Relaxed structures from a DFT study of V on Si's site at the Si core of the Lomer edge dislocation in SiC (F-43m)

They can include metastable forms and reference structures, such as a clean host or a free molecule. Learned potentials proposed many of the starting structures, and made any amorphous part.

The defect in the dipole's cell (C280Si279V, net moment 1 μB), relaxed in r2SCAN:
560
Lattice="15.3561 -15.482 -1.5404 15.3562 15.482 1.5401 0 0 12.3218" pbc="T T T"
Si 15.304 -13.825 0.003
C 13.909 -12.655 0.002
C 16.953 -12.733 0.005
Si 15.745 -9.398 0.002
Si 18.823 -9.435 0.013
Si 12.736 -9.32 0.001
Si 9.728 -9.207 0
C 20.436 -8.354 0
C 14.275 -8.265 0.001
C 17.308 -8.298 0.009
C 8.187 -8.195 0
C 11.269 -8.207 0
Si 6.649 -5.161 0
Si 9.726 -5.161 0
Si 12.735 -5.072 0.001
Si 15.731 -4.988 0.002
Si 18.821 -4.949 0.001
Si 21.967 -4.879 0
Si 25.123 -4.878 0
C 8.188 -4.176 0
C 5.178 -4.058 0
C 11.197 -4.058 0
C 14.164 -3.906 0.001
C 17.215 -3.86 0.001
C 20.34 -3.791 0
C 26.749 -3.79 0
C 23.544 -3.692 0
Si 7.038 -1.041 0
Si 9.338 -1.038 -0.001
Si 4.171 -0.679 0
Si 12.199 -0.677 0
Si 1.119 -0.588 0
Si 15.251 -0.583 0
Si 18.355 -0.516 0
Si 28.729 -0.517 0
Si 21.55 -0.365 0
Si 25.536 -0.365 0
C 15.06 -14.91 1.542
Si 14.071 -11.566 1.541
Si 17.117 -11.635 1.542
C 18.753 -10.557 1.549
C 15.661 -10.49 1.542
C 12.676 -10.375 1.541
Si 8.188 -7.183 1.54
Si 11.272 -7.187 1.541
Si 14.286 -7.196 1.542
Si 17.322 -7.188 1.546
Si 20.437 -7.203 1.541
Si 23.549 -7.202 1.541
C 6.641 -6.176 1.54
C 9.734 -6.176 1.54
C 12.777 -6.118 1.541
C 15.785 -6.079 1.544
C 18.867 -6.074 1.542
C 21.99 -6.034 1.541
Si 8.188 -3.174 1.54
Si 5.25 -3.017 1.54
Si 11.125 -3.016 1.54
Si 14.041 -2.821 1.541
Si 17.096 -2.759 1.541
Si 20.256 -2.666 1.541
Si 26.831 -2.667 1.54
Si 23.544 -2.537 1.54
C 6.771 -2.049 1.54
C 9.604 -2.048 1.54
C 3.928 -1.76 1.54
C 12.446 -1.758 1.54
C 15.465 -1.671 1.541
C 18.559 -1.612 1.541
C 28.526 -1.613 1.541
C 21.771 -1.48 1.54
C 25.315 -1.481 1.54
Si 6.23 1.435 1.535
Si 10.145 1.436 1.539
Si 3.021 1.58 1.548
Si 13.33 1.597 1.54
Si 16.419 1.661 1.54
Si 19.439 1.758 1.54
Si 27.644 1.756 1.541
Si 22.254 2.085 1.54
Si 24.83 2.085 1.54
C 8.191 2.415 1.536
C 11.6 2.655 1.539
C 14.765 2.757 1.54
C 17.816 2.829 1.54
C 20.701 3.048 1.54
C 26.383 3.047 1.541
C 23.542 3.322 1.54
Si 9.762 5.948 1.538
Si 6.64 5.954 1.536
Si 12.908 6.04 1.54
Si 15.986 6.085 1.54
Si 18.995 6.163 1.54
Si 22.002 6.275 1.54
C 8.2 7.122 1.544
C 11.305 7.131 1.54
C 14.421 7.178 1.54
C 17.456 7.218 1.54
C 20.461 7.275 1.54
Si 18.997 10.41 1.54
Si 12.911 10.534 1.54
Si 16 10.493 1.54
C 14.516 11.621 1.54
C 17.567 11.575 1.54
C 4.72 2.613 1.592
Si 15.31 -13.823 3.081
C 13.914 -12.654 3.082
C 16.966 -12.727 3.083
Si 15.746 -9.397 3.083
Si 18.825 -9.439 3.086
Si 12.737 -9.32 3.081
Si 9.729 -9.208 3.081
C 20.431 -8.352 3.081
C 14.276 -8.265 3.082
C 17.311 -8.302 3.085
C 8.187 -8.195 3.08
C 11.27 -8.208 3.081
Si 6.649 -5.161 3.08
Si 9.726 -5.161 3.08
Si 12.734 -5.071 3.081
Si 15.73 -4.987 3.083
Si 18.821 -4.948 3.082
Si 21.966 -4.879 3.081
Si 25.123 -4.878 3.08
C 8.188 -4.176 3.08
C 5.178 -4.059 3.08
C 11.197 -4.058 3.081
C 14.163 -3.905 3.082
C 17.215 -3.86 3.082
C 20.339 -3.79 3.081
C 26.749 -3.79 3.081
C 23.544 -3.692 3.081
Si 7.038 -1.038 3.079
Si 9.338 -1.038 3.08
Si 4.17 -0.68 3.081
Si 12.199 -0.677 3.08
Si 1.117 -0.59 3.085
Si 15.251 -0.583 3.081
Si 18.355 -0.516 3.081
Si 28.729 -0.517 3.081
Si 21.55 -0.365 3.081
Si 25.535 -0.365 3.081
C 5.894 0.378 3.08
C 10.479 0.378 3.08
C 2.781 0.501 3.088
C 13.578 0.515 3.08
C 16.665 0.576 3.081
C 19.761 0.672 3.081
C 27.323 0.671 3.081
C 22.724 1.068 3.081
C 24.361 1.068 3.081
Si 8.187 3.579 3.078
Si 4.897 3.765 3.092
Si 11.469 3.761 3.079
Si 14.609 3.85 3.08
Si 17.658 3.917 3.08
Si 20.609 4.1 3.08
Si 26.477 4.099 3.081
Si 23.543 4.287 3.08
C 6.594 4.783 3.075
C 9.78 4.784 3.078
C 12.973 4.921 3.08
C 16.068 4.992 3.08
C 19.054 5.108 3.08
C 22.013 5.269 3.08
C 25.073 5.269 3.081
Si 11.299 8.28 3.08
Si 14.407 8.289 3.08
Si 17.445 8.286 3.08
Si 20.459 8.295 3.08
C 12.866 9.408 3.08
C 15.944 9.4 3.081
C 18.954 9.364 3.08
C 9.746 9.45 3.081
Si 14.633 12.722 3.081
Si 17.688 12.659 3.081
C 16.263 13.808 3.081
C 15.065 -14.908 4.622
Si 14.073 -11.565 4.622
Si 17.122 -11.633 4.623
C 18.759 -10.56 4.624
C 15.664 -10.49 4.623
C 12.677 -10.375 4.621
Si 8.188 -7.183 4.62
Si 11.272 -7.187 4.621
Si 14.287 -7.196 4.622
Si 17.324 -7.191 4.624
Si 20.435 -7.203 4.622
Si 23.544 -7.207 4.619
C 6.641 -6.176 4.62
C 9.735 -6.176 4.62
C 12.777 -6.118 4.621
C 15.787 -6.081 4.623
C 18.867 -6.074 4.622
C 21.988 -6.035 4.62
Si 8.188 -3.174 4.62
Si 5.25 -3.017 4.62
Si 11.124 -3.016 4.621
Si 14.041 -2.821 4.622
Si 17.096 -2.759 4.622
Si 20.256 -2.666 4.621
Si 26.831 -2.666 4.621
Si 23.544 -2.536 4.621
C 6.771 -2.047 4.619
C 9.603 -2.047 4.62
C 3.928 -1.76 4.622
C 12.445 -1.758 4.621
C 15.465 -1.67 4.621
C 18.559 -1.612 4.621
C 28.527 -1.613 4.621
C 21.771 -1.48 4.621
C 25.315 -1.48 4.621
Si 6.233 1.437 4.621
Si 10.142 1.436 4.62
Si 3.042 1.593 4.622
Si 13.329 1.598 4.62
Si 16.418 1.662 4.621
Si 19.439 1.758 4.621
Si 27.647 1.757 4.621
Si 22.254 2.085 4.621
Si 24.832 2.085 4.621
C 8.186 2.41 4.619
C 4.777 2.655 4.628
C 11.596 2.656 4.62
C 14.763 2.757 4.62
C 17.816 2.829 4.621
C 20.701 3.048 4.621
C 26.385 3.047 4.621
C 23.543 3.322 4.621
Si 6.622 5.947 4.618
Si 9.753 5.946 4.619
Si 12.904 6.04 4.62
Si 15.984 6.085 4.62
Si 18.994 6.162 4.62
Si 22.002 6.274 4.621
C 8.188 7.112 4.619
C 11.3 7.129 4.62
C 14.418 7.177 4.62
C 17.455 7.217 4.62
C 20.461 7.275 4.62
Si 18.996 10.41 4.62
Si 12.911 10.533 4.621
Si 15.999 10.493 4.621
C 14.515 11.621 4.621
C 17.566 11.575 4.621
Si 15.312 -13.822 6.162
C 13.915 -12.654 6.162
C 16.968 -12.726 6.163
Si 15.747 -9.398 6.163
Si 18.826 -9.44 6.163
Si 12.737 -9.32 6.162
Si 9.729 -9.208 6.161
C 20.432 -8.353 6.162
C 14.276 -8.265 6.162
C 17.313 -8.303 6.163
C 8.188 -8.195 6.161
C 11.27 -8.208 6.161
Si 6.65 -5.162 6.16
Si 9.726 -5.162 6.16
Si 12.735 -5.072 6.161
Si 15.731 -4.989 6.163
Si 18.821 -4.948 6.162
Si 21.967 -4.879 6.161
Si 25.123 -4.877 6.159
C 8.188 -4.177 6.159
C 5.178 -4.06 6.16
C 11.197 -4.058 6.161
C 14.164 -3.906 6.162
C 17.215 -3.86 6.162
C 20.339 -3.79 6.161
C 26.749 -3.79 6.16
C 23.544 -3.692 6.16
Si 7.038 -1.039 6.159
Si 9.338 -1.039 6.16
Si 4.176 -0.679 6.161
Si 12.198 -0.677 6.161
Si 1.123 -0.586 6.162
Si 15.251 -0.583 6.161
Si 18.355 -0.516 6.161
Si 28.731 -0.517 6.161
Si 21.55 -0.365 6.161
Si 25.537 -0.365 6.161
C 5.896 0.376 6.159
C 10.478 0.377 6.16
C 2.796 0.512 6.162
C 13.577 0.515 6.161
C 16.665 0.576 6.161
C 19.761 0.673 6.161
C 27.325 0.672 6.161
C 22.725 1.068 6.161
C 24.362 1.068 6.161
Si 8.187 3.578 6.159
Si 4.907 3.764 6.161
Si 11.468 3.761 6.16
Si 14.609 3.85 6.161
Si 17.658 3.918 6.161
Si 20.609 4.1 6.161
Si 26.478 4.099 6.161
Si 23.544 4.287 6.161
C 6.596 4.785 6.158
C 9.779 4.784 6.159
C 12.972 4.921 6.16
C 16.067 4.992 6.161
C 19.054 5.108 6.161
C 22.013 5.269 6.161
C 25.074 5.269 6.161
Si 11.297 8.279 6.16
Si 14.406 8.289 6.161
Si 17.444 8.286 6.161
Si 20.459 8.295 6.161
C 9.743 9.448 6.16
C 12.864 9.407 6.16
C 15.944 9.399 6.161
C 18.954 9.363 6.16
Si 14.633 12.721 6.162
Si 17.689 12.659 6.162
C 16.262 13.807 6.163
C 15.063 -14.91 7.701
Si 14.072 -11.566 7.703
Si 17.12 -11.635 7.704
C 18.757 -10.56 7.703
C 15.663 -10.491 7.703
C 12.677 -10.375 7.702
Si 8.188 -7.183 7.701
Si 11.273 -7.187 7.701
Si 14.287 -7.197 7.703
Si 17.326 -7.193 7.703
Si 20.437 -7.204 7.702
Si 23.551 -7.2 7.695
C 6.641 -6.176 7.701
C 9.735 -6.176 7.701
C 12.778 -6.118 7.702
C 15.788 -6.083 7.703
C 18.868 -6.075 7.703
C 21.99 -6.034 7.7
Si 8.189 -3.175 7.699
Si 5.251 -3.018 7.7
Si 11.125 -3.016 7.701
Si 14.041 -2.821 7.702
Si 17.097 -2.759 7.702
Si 20.256 -2.666 7.702
Si 26.832 -2.666 7.7
Si 23.544 -2.537 7.701
C 6.772 -2.052 7.697
C 9.604 -2.049 7.7
C 3.929 -1.761 7.7
C 12.446 -1.758 7.701
C 15.465 -1.671 7.702
C 18.559 -1.612 7.702
C 28.527 -1.613 7.701
C 21.771 -1.48 7.701
C 25.316 -1.481 7.701
Si 6.235 1.435 7.698
Si 10.142 1.436 7.7
Si 3.046 1.595 7.701
Si 13.329 1.598 7.701
Si 16.418 1.662 7.701
Si 19.439 1.758 7.701
Si 27.648 1.757 7.702
Si 22.255 2.085 7.701
Si 24.832 2.085 7.701
C 8.188 2.41 7.699
C 4.781 2.655 7.693
C 11.597 2.656 7.7
C 14.764 2.757 7.701
C 17.816 2.829 7.701
C 20.701 3.048 7.701
C 26.386 3.047 7.701
C 23.544 3.322 7.701
Si 6.623 5.947 7.699
Si 9.754 5.947 7.7
Si 12.904 6.04 7.701
Si 15.985 6.085 7.701
Si 18.994 6.162 7.701
Si 22.003 6.274 7.701
C 8.189 7.113 7.699
C 11.3 7.13 7.7
C 14.418 7.177 7.701
C 17.455 7.217 7.701
C 20.461 7.275 7.701
Si 18.997 10.409 7.701
Si 12.911 10.533 7.701
Si 15.999 10.492 7.701
C 14.515 11.62 7.701
C 17.567 11.574 7.701
Si 15.307 -13.825 9.241
C 13.912 -12.655 9.242
C 16.96 -12.732 9.241
Si 15.746 -9.4 9.245
Si 18.832 -9.446 9.244
Si 12.736 -9.32 9.242
Si 9.729 -9.207 9.242
C 20.438 -8.355 9.244
C 14.276 -8.265 9.243
C 17.314 -8.306 9.245
C 8.188 -8.195 9.241
C 11.27 -8.207 9.242
Si 6.65 -5.161 9.241
Si 9.726 -5.161 9.241
Si 12.735 -5.072 9.242
Si 15.732 -4.989 9.243
Si 18.821 -4.949 9.243
Si 21.967 -4.879 9.241
Si 25.124 -4.877 9.24
C 8.188 -4.176 9.241
C 5.179 -4.059 9.241
C 11.197 -4.058 9.241
C 14.165 -3.906 9.242
C 17.215 -3.861 9.242
C 20.34 -3.791 9.242
C 26.749 -3.79 9.241
C 23.545 -3.692 9.241
Si 7.041 -1.045 9.237
Si 9.34 -1.04 9.241
Si 4.175 -0.68 9.239
Si 12.199 -0.677 9.241
Si 1.121 -0.588 9.24
Si 15.251 -0.583 9.242
Si 18.355 -0.516 9.242
Si 28.73 -0.517 9.241
Si 21.55 -0.365 9.241
Si 25.536 -0.365 9.241
C 5.901 0.368 9.232
C 10.479 0.377 9.241
C 2.79 0.505 9.238
C 13.578 0.515 9.241
C 16.665 0.576 9.242
C 19.761 0.672 9.242
C 27.324 0.671 9.241
C 22.725 1.068 9.241
C 24.361 1.067 9.241
Si 8.191 3.578 9.24
Si 4.902 3.763 9.232
Si 11.471 3.761 9.241
Si 14.61 3.85 9.241
Si 17.659 3.917 9.241
Si 20.609 4.1 9.241
Si 26.478 4.099 9.242
Si 23.544 4.287 9.241
C 6.598 4.785 9.239
C 9.782 4.785 9.24
C 12.973 4.922 9.241
C 16.068 4.992 9.241
C 19.055 5.108 9.241
C 22.014 5.269 9.241
C 25.074 5.269 9.242
Si 11.299 8.28 9.24
Si 14.408 8.289 9.241
Si 17.445 8.286 9.241
Si 20.46 8.295 9.241
C 12.866 9.408 9.241
C 15.945 9.399 9.241
C 18.954 9.364 9.241
C 9.748 9.452 9.238
Si 14.634 12.721 9.241
Si 17.69 12.659 9.241
C 16.264 13.808 9.241
C 4.755 2.606 10.726
C 15.061 -14.91 10.782
Si 14.065 -11.567 10.783
Si 17.105 -11.644 10.785
C 15.651 -10.494 10.785
C 18.705 -10.545 10.802
C 12.672 -10.375 10.782
Si 8.188 -7.183 10.782
Si 11.272 -7.187 10.782
Si 14.287 -7.196 10.783
Si 17.325 -7.193 10.786
Si 20.437 -7.204 10.782
Si 23.551 -7.202 10.779
C 6.641 -6.176 10.781
C 9.734 -6.176 10.782
C 12.778 -6.118 10.782
C 15.788 -6.082 10.783
C 18.868 -6.076 10.783
C 21.991 -6.035 10.781
Si 8.188 -3.174 10.781
Si 5.251 -3.017 10.781
Si 11.125 -3.016 10.782
Si 14.041 -2.821 10.782
Si 17.097 -2.759 10.782
Si 20.257 -2.667 10.782
Si 26.831 -2.667 10.781
Si 23.544 -2.537 10.781
C 6.772 -2.049 10.781
C 9.604 -2.048 10.782
C 3.929 -1.76 10.781
C 12.446 -1.758 10.782
C 15.465 -1.671 10.782
C 18.56 -1.612 10.782
C 28.527 -1.613 10.781
C 21.771 -1.48 10.782
C 25.316 -1.481 10.781
Si 6.237 1.422 10.777
Si 10.144 1.437 10.781
Si 3.034 1.586 10.778
Si 13.33 1.598 10.781
Si 16.419 1.661 10.782
Si 19.439 1.758 10.782
Si 27.646 1.756 10.782
Si 22.254 2.085 10.782
Si 24.831 2.084 10.782
C 8.201 2.411 10.781
C 11.601 2.655 10.781
C 14.766 2.757 10.781
C 17.817 2.829 10.782
C 20.701 3.048 10.782
C 26.384 3.047 10.782
C 23.543 3.322 10.782
Si 9.764 5.95 10.779
Si 6.648 5.961 10.775
Si 12.909 6.04 10.781
Si 15.986 6.085 10.781
Si 18.995 6.163 10.782
Si 22.003 6.275 10.781
C 8.205 7.127 10.77
C 11.306 7.132 10.78
C 14.421 7.178 10.781
C 17.456 7.218 10.781
C 20.462 7.275 10.781
Si 18.997 10.41 10.781
Si 12.912 10.534 10.781
Si 16 10.493 10.781
C 14.516 11.621 10.781
C 17.567 11.575 10.781
C 5.893 0.373 12.321
C 10.48 0.377 12.321
C 2.787 0.507 12.322
C 13.578 0.515 12.322
C 16.665 0.575 12.322
C 19.761 0.672 12.322
C 27.323 0.671 12.322
C 22.724 1.068 12.322
C 24.361 1.067 12.322
Si 8.22 3.59 12.319
V 4.948 3.765 12.326
Si 11.482 3.763 12.32
Si 14.614 3.85 12.322
Si 17.66 3.917 12.322
Si 20.609 4.1 12.322
Si 26.475 4.099 12.322
Si 23.543 4.287 12.322
C 6.706 4.834 12.309
C 9.809 4.786 12.319
C 12.982 4.922 12.321
C 16.071 4.992 12.322
C 19.055 5.108 12.322
C 22.013 5.269 12.322
C 25.072 5.269 12.322
Si 11.3 8.28 12.321
Si 14.408 8.289 12.322
Si 17.445 8.286 12.322
Si 20.459 8.296 12.322
C 9.748 9.45 12.321
C 12.867 9.408 12.321
C 15.945 9.4 12.322
C 18.954 9.364 12.322
Si 14.633 12.722 12.322
Si 17.689 12.659 12.321
C 16.263 13.808 12.321
